Q: What does PET-OMAD-S (machine-learned potential) give for ReCrO6 [P4mm]?
A: The volume is 12.7 Å3/atom.

Task: estimate the PBE result for Mo2WTaSi8 [I-4m2] ((001) in-plane biaxial strain of +3%).
Answer: volume 14.6 Å3/atom